Computed values

GGA-PBEsol gives SnGe₂SiO₈ in P2 a mean interatomic distance between germanium and its 6 nearest neighbouring atoms of 1.910 Å.
GGA-PBEsol gives SnGe3O8 in C2/m a mean interatomic distance between germanium and its 6 nearest neighbouring atoms of 1.910 Å.
GGA-PBEsol predicts that PtPd₂NiSi₃Ge in Pm has a mean interatomic distance between germanium and its 6 nearest neighbouring atoms of 2.525 Å and a mean interatomic distance between silicon and its 6 nearest neighbouring atoms of 2.469 Å.